Calculated properties

[harmonic transition-state theory on rev-vdW-DF2] Si2Cl6(ads) → SiCl2SiCl3(ads) + Cl(ads) on Si-terminated Mo3Si(110), PF3-precovered at 3.0 nm⁻², A = 1.35 nm² (remark: this method missed its lab check on clean surfaces' barriers; the layer rearranges into a higher form than its reference, and a lower one may exist; any barrier to entering the layer is left out; may be too fast, as any rise to the separated fragments isn't counted): log10 of the unblocked reaction probability per gas-surface encounter at 300 °C (no blocking by the layer) = -4.0
[B3LYP-D4/C-PCM] third transition state in the aqueous cleavage of the Si-O bond of Si(C(CH3)3)(OH)2-OSiH3 (a cluster model of a low-k film or a silane's monolayer) by HF, 3 further explicit waters, etchant at 1 mol/L, associative path; at this point: Si-O breaks: d(Si–O) for the bond to the leaving group = 2.322 Å, imaginary frequency (absolute value) = 125 cm⁻¹
[r2SCAN meta-GGA] amorphous Ga-Zn-O with Ga:Zn = 1:1, O atom (bonded to 3 Ga at 1.86 to 1.92 Å), defect-free quenched configuration #6 (remark: such values missed their lab check; a learned potential made the glass): C_Q(¹⁷O) = 5.56 MHz, ηQ = 0.32
[r2SCAN meta-GGA] ZrC (Fm-3m), Sb migration by the vacancy mechanism, on Zr's site, paired with a vacancy of Zr (remark: this method missed its lab check; a lower path may be missing): Q at fixed vacancy concentration = 2.70 eV
[ωB97M-V/C-PCM//B3LYP-D4] Si–O bond cleavage in Si(GeH3)3-OH (a cluster model of SiGe) by HF together with H3O⁺ in aqueous solution, with 3 extra water molecules treated explicitly, 1 mol L⁻¹ preassembled etchant, via an associative pathway (remark: this method missed its lab check; the change with temperature is unreliable; rough, as its top isn't a saddle): common logarithm of the transition-state theory (TST) rate per bond per second with 1 molar pre-associated etchant at 80 °C = 1.5
[HSE06-D3(BJ)//r2SCAN+rVV10] five-coordinate site of α-AlF3(01-12), reaction Al(OiPr)* + 2 F* → Al vacancy + AlF2(OiPr)(g) at a top Al atom (originally bonded to 5 F), cell area 1.92 nm² (remark: not checked against measurements): desorption energy of the volatile etch product = 5.71 eV
[RPBE at r2SCAN's lattice] zinc oxide (ZnO), In-N pair (In(Zn)–N(O)), charge 0, C3v symmetry, local vibrational mode: the highest of 2, mainly a stretch of In-N (remark: its lab check passed, but had no case like this): harm. freq. = 638 cm⁻¹
[rev-vdW-DF2//r2SCAN+rVV10] GaN(10-10) surface with one terminal Ga-F bond per top-layer Ga and one terminal N-H bond per top-layer N, etch step *GaF + HF(g) → *GaF-F + H (on 1 N) (HF splitting its H-F bond), in-plane cell area of 0.99 nm² (remark: not checked against measurements): E_ads = E(surface + reactant) − E(surface) − E(reactant) = -0.51 eV, reaction energy ΔEr (product relative to isolated reactants) = 0.36 eV
[r2SCAN+rVV10] SiO2 (amorphous, densified), reaction Si-O + HCl → Si-Cl + H-O of one molecule with one Si-O bond, product of attack on a representative 1.63 Å Si–O bond, attacked Si initially coordinated by 4 O, leaving O by 2 Si at 124° to that bond (remark: the glass is a bond-switching model; the attacked bond doesn't fully break): partial charge of the attacked silicon from Bader analysis = 3.20 e, QTAIM charge of the leaving O atom = -1.53 e, net Bader charge on the reacting molecule's Cl = -0.75 e, net Bader charge on the transferring H = 0.67 e
[r2SCAN + T-matrix and Boltzmann transport] monoclinic gallium(III) oxide, W substitutional on Ga (W(Ga)), octahedrally coordinated Ga site, +2 charge state, spin with 1 unpaired electron, without carrier scattering, 1e20 cm⁻³ defects, axis convention b < c < a (remark: this method missed its lab check on dopants that give free carriers; the defect's scattering is probably a little low; leaves out scattering by the defect's spin or reorientation): lattice thermal conductivity along the a axis at 300 K = 11.3 W/m·K, b-axis lattice thermal conductivity κ_lat at 300 K = 17.5 W/m·K, lattice thermal conductivity κL along c* at 300 K = 14.3 W/m·K
[B3LYP-D4/C-PCM] third transition state in the aqueous cleavage of the Mo-O bond of MoO2(OH)-OMoO2OH (a cluster model of MoO3) by HO2⁻ (keeping its O-O bond), 3 further explicit waters, etchant at 1 mol/L, a path on which the metal first binds the new group; at this point: Mo-O breaks: imaginary frequency (absolute value) = 70 cm⁻¹
[r2SCAN meta-GGA] interstitial O near the interface of SiO2 on the polar faces of Al0.25Ga0.75N, 5.1 Å into the Al0.25Ga0.75N from interface 2, the N face, (000-1), of Al0.25Ga0.75N against SiO2, bonded to 2 Al + 2 Ga at charge +2, bonded to 3 Al at charge -2 (remark: one site in one model; includes a wider rearrangement of the stack; the defect moves or rebonds away from this site; the same calculation in HSE06 missed its lab check): effective electron correlation energy, U_eff, of the defect in charge state +1 = 0.41 eV, effective electron correlation energy, U_eff, of the defect in charge state 0 = 1.42 eV
[r2SCAN+rVV10] clean silicon (111) surface with its 2×2 adatom–rest-atom reconstruction, surface Si atom (bonded to 3 Si, and to Al of the adsorbate; 1.1 Å below the adsorbate-free surface's top heavy atom; one of 2 alike) beside reacted AlMe2Cl (split into CH3AlCl (on Si) and CH3 (on Si)), areal coverage of 0.65 per square nanometer (remark: the real surface's full reconstruction is left out; other products may be lower): shortest Si-Si bond distance = 2.36 Å, largest bond length d(Si–Si) = 2.39 Å, Si–Al bond length to the adsorbate = 2.54 Å
[r2SCAN meta-GGA] indium phosphide (InP) (F-43m), Sb on P's site at the In core of the 30° Shockley partial, Burgers vector 1/6⟨112⟩, line along ⟨110⟩, glide plane (111), core structure: glide set, with its core atoms paired along the line, one defect per 16.7 Å of line: shortest interatomic distance from Sb in the bulk crystal (charge state 0) = 2.75 Å, Löwdin partial charge of Sb in the bulk for the 0 charge state = -0.02 e, relaxation volume Ω_rel in the bulk for charge state 0 = 16.2 Å3
[binary-encounter-Bethe (BEB) theory on G0W0 levels//ωB97X-D3(BJ)] gaseous Zn(NMe2)2, name: bis(dimethylamido)zinc (remark: this method missed its lab check): maximum total electron-impact ionization cross section = 20.2 Å²
[harmonic transition-state theory on rev-vdW-DF2] the reaction Ti(N(CH3)2)3(Cp)* → Ti(cyclo[CCHCHCHCH])(N(CH3)2)3* + H* on Si-terminated C54-TiSi2(111) precovered with 7.7 CH3 per nm², 1.82 nm² cell (remark: this method missed its lab check on clean surfaces' barriers; the surface itself rearranges; an adsorbed state may be short-lived; the barrier may be too high, as the path starts above the reactants' lowest state; the layer rearranges into a higher form than its reference, and a lower one may exist; may be too fast, as any rise to the separated fragments isn't counted): log10(k1/s⁻¹), forward step, T = 200 °C = -18.5, log10(k1/s⁻¹), forward step, T = 300 °C = -13.4, log10(k1/s⁻¹), forward step, T = 400 °C = -9.9
[PBE0-D3(BJ)/SMD//B3LYP-D4] the aqueous cleavage of the Ga-O bond of GaF2(H2O)-OGa(OH)2(H2O) (a cluster model of Ga2O3) by F⁻, 3 further explicit waters, etchant at 1 mol/L, a path on which the metal first binds the new group (remark: this method missed its lab check; the metal has fewer neighbors than in many solids, so may react far more easily than its film; the metal may hold too few waters; ωB97M-V's barriers on metals are below measured ones; forms with a further bridge, which can be much lower, were left out): largest free energy barrier at 25 °C measured from the reactants or any preceding minimum = 28.0 kJ mol⁻¹, per-bond log10 TST rate (rate in s⁻¹) for 1 M etchant at T = 25 °C = 7.9
[r2SCAN with HSE06 band edges] S3 Se1 Zn4 (P-43m), O substitutional on Se (O(Se)), chemically ordered alloy: only stable charge state = 0.00 e
[DD-RSH-CAM] rutile GeO2 (P42/mnm), Li on Ge's site (remark: the host's gap may be too wide): (+1/0) charge transition level above the VBM = 1.71 eV, (+1/0) charge transition level below the CBM = 3.48 eV, (-2/-3) charge transition level above the VBM = 2.70 eV, (-2/-3) charge transition level below the CBM = 2.50 eV
[RPBE//rev-vdW-DF2] CH3CH2OH* → CH3CH2O* + H* on Ir(111) already carrying 2.9 × 10¹⁴ CH2CHCH2/cm², A = 1.03 nm² (remark: any barrier to entering the layer is left out): transition-state energy relative to the gas-phase reactant = 1.54 eV
[HSE06 on r2SCAN geometries] amorphous In-Ga-O with In:Ga = 1:5, Ga atom (bonded to 5 O at 1.84 to 2.09 Å), defect-free quenched configuration #4 (remark: such values missed their lab check; a learned potential made the glass): C_Q(⁷¹Ga) = 12.7 MHz
[B3LYP-D4/C-PCM] intermediate in the aqueous cleavage of the Si-C bond of Si(OH)3-CH3 (a cluster model of a low-k organosilicate) by F⁻, no further explicit waters, etchant at 1 mol/L, associative path; at this point: adduct: d(Si–C) for the bond to the leaving group = 1.881 Å, length of the new Si-F bond = 1.829 Å, angle θ between the newly formed bond and the bond to the leaving group (LG) = 89 °
[r2SCAN meta-GGA] additional platinum atom in the amorphous TaC matrix, largest interstitial voids as initial sites, relaxed, arithmetic mean over sites (remark: a learned potential made the glass): Bader effective charge of Pt at the easiest hop's saddle, positive for electron loss = -0.55 e, Bader volume of Pt at the saddle point of the lowest-barrier hop = 19.2 Å3, magnetic moment of Pt at the saddle point of the lowest-barrier hop = 0 μ_B, NN distance of Pt (saddle point, lowest-barrier hop) = 2.14 Å
[r2SCAN+rVV10] In-doped polar orthorhombic ZrO2 (Pca2₁) with In on 6.25% of cation sites and charge-compensating vacancies on 1.56% of O sites, +2% biaxially strained (111) film, disorder represented by a single Zr30In2O63 SQS, concerted polarization flip, polar and spacer layers exchanging roles: cell volume per cation at the saddle point = 34.64 Å3, calculated E_gap (at the transition state) = 4.0 eV
[G0W0@ωB97X-D3(BJ)//ωB97X-D3(BJ)] gaseous SiEt2Cl, name: chlorodiethylsilicon (remark: not checked against measurements): binding energy of occupied level 13 counted down from the HOMO, degenerate levels counted once = 16.5 eV, binding energy of occupied level 14 counted down from the HOMO, degenerate levels counted once = 20.5 eV, binding energy of occupied level 15 counted down from the HOMO, degenerate levels counted once = 20.8 eV, binding energy of occupied level 16 counted down from the HOMO, degenerate levels counted once = 24.2 eV, binding energy of occupied level 17 counted down from the HOMO, degenerate levels counted once = 25.0 eV
[r2SCAN+rVV10] bare β-Si3N4(0001), C atom (bonded to 3 C and Ru) of intact adsorbed Ru(EtCp)2, coverage 0.67 per nm² (remark: the surface is metastable, as it has a lower form; partly dissociated, with a bond stretched by over 18%): shortest C-C bond distance = 1.40 Å, largest bond length d(C–C) = 1.50 Å, d(C–Ru) = 2.40 Å, height relative to the topmost heavy atom of the surface before adsorption = 3.5 Å
[HSE06 at r2SCAN's lattice] romarchite (tin monoxide), In-N pair (In(Sn)–N(O)), charge -1, Cs symmetry, local vibrational mode: the highest of 2 (remark: its lab check passed, but had no case like this): harm. freq. = 580 cm⁻¹
[ωB97M-V//r2SCAN+rVV10] δ-ZnCl2(100), ligand transfer Cl* + Zn(C2H5)2 → C2H5* + ZnCl(C2H5), which hands C2H5 to a top Zn atom (originally bonded to 4 Cl), 1.82 nm² cell (remark: not checked against measurements): E_ads of the reactant prior to reaction (more negative = stronger binding) = -0.60 eV, energy of reaction between the separated reactants and the separated products = 0.53 eV, reaction energy with products still adsorbed, relative to the separated reactants = 0.16 eV, energy change on desorption of the gaseous product = 0.37 eV, energy of the separated products relative to the separated reactants, in the most stable surface configuration found = 0.37 eV
[r2SCAN+rVV10] (110) MgO/ZnO superlattice in the rock-salt structure, 2 and 2 cation planes in turn, stress-free, space group Pmmn, pseudocubic axes a ≤ b (remark: this method missed its lab check): soft-mode frequency (E ∥ a) = 167 cm⁻¹, soft TO mode frequency for E ∥ b = 167 cm⁻¹, frequency of the soft mode polarized along c = 217 cm⁻¹, a-axis soft-mode contribution normalized to the a-axis ionic dielectric constant = 0.24, ratio of the soft-mode dielectric strength to the ionic permittivity along b = 0.24, soft-mode fraction of the ionic dielectric constant along c = 0.19
[r2SCAN molecular dynamics] H-modified Cu(111) (27.3 H nm⁻² added to the bare surface), recoil ejection of H from the surface, H recoil perpendicular to and away from the surface, outermost site, 3 H–Cu surface bonds, cell area 0.66 nm², 0 K (remark: not checked against measurements; may be off, as the trajectory didn't conserve energy well): estimated outward kinetic energy of the ejected H atom after a recoil of 2.684 eV = 0.03 eV
[binary-encounter-Bethe (BEB) theory on G0W0 levels//ωB97X-D3(BJ)] gaseous Et2S, name: diethyl sulfide (remark: not checked against measurements): electron energy at the ionization cross section maximum = 68 eV
[r2SCAN meta-GGA] amorphous In-Zn-O with In:Zn = 1:2, O atom (bonded to 1 In and 3 Zn; 3.46 Å from the defect) at an O vacancy (charge 0; the missing O was bonded to 2 In and 2 Zn; nearest metals Zn at 1.5 Å, Zn at 1.6 Å, In at 2.3 Å, In at 2.6 Å and Zn at 2.9 Å) (remark: not checked against measurements; a learned potential made the glass; with the core hole its sign may differ): initial-state chemical shift of the O 1s binding energy from its mean in the defect-free film = 0.10 eV, initial-state chemical shift of the O 1s XPS binding energy from the same atom's defect-free value = -0.09 eV